Computed values

We ran r2SCAN with semicore states on an O atom (bonded to 3 Ga at 1.90 to 1.96 Å) in In-Ga-O in the amorphous phase (In:Ga at. ratio 1:1) (sample 2, generated by quenching, no defect introduced) (remark: such values missed their lab check; a learned potential made the glass) and found that its quadrupole coupling C_Q of ¹⁷O is 4.34 MHz.

We ran HSE06 on r2SCAN geometries on an O atom (bonded to 3 In and 1 Ga; 3.82 Å from the defect) at interstitial H (charge -1; as a hydroxyl; nearest metals In at 2.3 Å, Zn at 2.4 Å, In at 2.6 Å, In at 2.7 Å and In at 3.4 Å) in In-Ga-Zn oxide (amorphous, 4:1:1 metal atomic ratio) (remark: such values missed their lab check; a learned potential made the glass; it may ionize in a larger cell; metals trap two of the electrons, and in HSE06 such forms are almost never as stable as charge +1; includes a lasting rearrangement of the glass) and found that its quadrupole coupling C_Q of ¹⁷O is 2.86 MHz.

When an O atom (bonded to 4 In; 3.34 Å from the defect) at an O vacancy holding two H (charge +2; as one H on metal and a hydroxyl; the missing O was bonded to 4 In; nearest metals In at 2.0 Å, In at 2.1 Å, In at 2.4 Å, In at 2.6 Å and In at 3.5 Å) in In-Zn-O in the amorphous phase (In:Zn at. ratio 1:1) is calculated with HSE06 on r2SCAN geometries (remark: such values missed their lab check; a learned potential made the glass), the quadrupole coupling C_Q of ¹⁷O is -3.07 MHz.

When an O atom (bonded to 2 Ga and 1 Zn; 2.77 Å from the defect) at interstitial H (charge -1; as a hydroxyl; nearest metals Zn at 2.4 Å, Ga at 2.6 Å, Ga at 2.7 Å, Zn at 3.0 Å and Ga at 3.0 Å) in In-Ga-Zn oxide (amorphous, 1:1:2 metal atomic ratio) is calculated with DFT-r2SCAN (remark: such values missed their lab check; a learned potential made the glass; metals trap two of the electrons, and in HSE06 such forms are almost never as stable as charge +1), the quadrupole coupling C_Q of ¹⁷O is 5.40 MHz and the field-gradient asymmetry η is 0.75.

We ran HSE06 on r2SCAN geometries on an O atom (bonded to 3 In and 1 Zn; 3.95 Å from the defect) at interstitial H (charge +1; as a hydroxyl; nearest metals In at 2.6 Å, In at 2.6 Å, Zn at 2.7 Å, Zn at 2.8 Å and Zn at 3.0 Å) in In-Zn-O in the amorphous phase (In:Zn at. ratio 2:1) (remark: such values missed their lab check; a learned potential made the glass; includes a lasting rearrangement of the glass; the sign means little, as η is near 1) and found that its quadrupole coupling C_Q of ¹⁷O is 1.23 MHz.

When an O atom (bonded to 2 In and 1 Ga at 1.83 to 2.22 Å) in In-Ga-Zn oxide (amorphous, 2:2:1 metal atomic ratio) (sample 3, generated by quenching, no defect introduced) is calculated with DFT-r2SCAN (remark: such values missed their lab check; a learned potential made the glass), the quadrupole coupling C_Q of ¹⁷O is 3.86 MHz and the field-gradient asymmetry η is 0.42.

When an O atom (bonded to 1 In and 2 Ga at 1.80 to 2.31 Å) in In-Ga-O in the amorphous phase (In:Ga at. ratio 1:2) (sample 2, generated by quenching, no defect introduced) is calculated with DFT-r2SCAN (remark: such values missed their lab check; a learned potential made the glass; the sign means little, as η is near 1), the quadrupole coupling C_Q of ¹⁷O is 5.68 MHz and the field-gradient asymmetry η is 1.

We ran DFT-r2SCAN on an O atom (bonded to 3 Ga at 1.84 to 1.91 Å) (the higher in coupling of 2 such) in amorphous Ga2O3 (defect-free, quenched sample 1) (remark: such values missed their lab check; a learned potential made the glass) and found that its quadrupole coupling C_Q of ¹⁷O is 5.51 MHz and its field-gradient asymmetry η is 0.25.

We ran LAK on r2SCAN geometries on an O atom (bonded to 1 In and 2 Ga; 3.42 Å from the defect) at interstitial H (charge -1; as a hydroxyl; nearest metals Zn at 2.6 Å, In at 2.7 Å, In at 2.7 Å, Ga at 3.0 Å and Ga at 3.3 Å) in low-density a-InGaZnO₄ (ρ = 5.24 g/cm³) (remark: such values missed their lab check; a learned potential made the glass; metals trap two of the electrons, and in HSE06 such forms are almost never as stable as charge +1; includes a lasting rearrangement of the glass) and found that its quadrupole coupling C_Q of ¹⁷O is 4.49 MHz.

We ran r2SCAN with semicore states on an O atom (bonded to 2 In and 2 Ga at 1.92 to 2.19 Å) in amorphous In-Ga-Zn oxide (In:Ga:Zn = 2:1:1) (defect-free, quenched sample 2) (remark: such values missed their lab check; a learned potential made the glass) and found that its quadrupole coupling C_Q of ¹⁷O is -2.52 MHz.

We ran HSE06 on r2SCAN geometries on an O atom (bonded to 1 In and 3 Zn; 2.75 Å from the defect) at an O vacancy holding one H (charge +1; as H on metal; the missing O was bonded to 2 In and 2 Zn; nearest metals Zn at 1.9 Å, In at 2.1 Å, In at 2.3 Å, Zn at 2.9 Å and Zn at 3.5 Å) in In-Zn-O in the amorphous phase (In:Zn at. ratio 1:2) (remark: such values missed their lab check; a learned potential made the glass; the sign means little, as η is near 1) and found that its quadrupole coupling C_Q of ¹⁷O is -2.57 MHz.

We ran HSE06 on r2SCAN geometries on an O atom (bonded to 1 In and 3 Zn; 2.89 Å from the defect) (the lower in coupling of 2 such) at an O vacancy holding one H (charge +1; as H on metal; the missing O was bonded to 1 In and 4 Zn; nearest metals Zn at 1.8 Å, Zn at 2.2 Å, In at 2.2 Å, Zn at 2.6 Å and Zn at 2.7 Å) in In-Zn-O in the amorphous phase (In:Zn at. ratio 1:5) (remark: such values missed their lab check; a learned potential made the glass) and found that its quadrupole coupling C_Q of ¹⁷O is -2.81 MHz.

We ran LAK on r2SCAN geometries on an O atom (bonded to 1 Ga and 2 Zn; 2.69 Å from the defect) at an O vacancy holding one H (charge +1; as H on metal; the missing O was bonded to 1 Ga and 2 Zn; nearest metals Ga at 1.8 Å, Zn at 1.9 Å, Zn at 2.3 Å, Zn at 2.6 Å and Ga at 3.3 Å) in In-Ga-Zn oxide (amorphous, 1:3:6 metal atomic ratio) (remark: such values missed their lab check; a learned potential made the glass) and found that its quadrupole coupling C_Q of ¹⁷O is 3.58 MHz.

When an O atom (bonded to 2 In, 1 Ga and 1 Zn; 3.47 Å from the defect) at interstitial H (charge +1; as a hydroxyl; nearest metals In at 2.7 Å, In at 2.8 Å, In at 2.9 Å, In at 2.9 Å and In at 3.0 Å) in In-Ga-Zn oxide (amorphous, 2:3:1 metal atomic ratio) is calculated with HSE06 on r2SCAN geometries (remark: such values missed their lab check; a learned potential made the glass), the quadrupole coupling C_Q of ¹⁷O is -1.49 MHz.

When an O atom (bonded to 5 In; 2.93 Å from the defect) at interstitial H (charge -1; as a hydroxyl; nearest metals In at 2.6 Å, In at 2.7 Å, In at 2.8 Å, In at 2.9 Å and In at 2.9 Å) in In-Zn-O in the amorphous phase (In:Zn at. ratio 5:1) is calculated with DFT-r2SCAN (remark: such values missed their lab check; a learned potential made the glass; it may ionize in a larger cell; metals trap two of the electrons, and in HSE06 such forms are almost never as stable as charge +1; includes a lasting rearrangement of the glass), the quadrupole coupling C_Q of ¹⁷O is -1.82 MHz and the field-gradient asymmetry η is 0.36.

We ran HSE06 on r2SCAN geometries on an O atom (bonded to 4 In; 3.49 Å from the defect) at an O vacancy holding two H (charge 0; as two H on metals; the missing O was bonded to 2 In and 1 Zn; nearest metals In at 2.1 Å, In at 2.1 Å, Zn at 2.2 Å, In at 3.2 Å and Zn at 3.2 Å) in amorphous In-Ga-Zn oxide (In:Ga:Zn = 5:1:3) (remark: such values missed their lab check; a learned potential made the glass) and found that its quadrupole coupling C_Q of ¹⁷O is -2.72 MHz.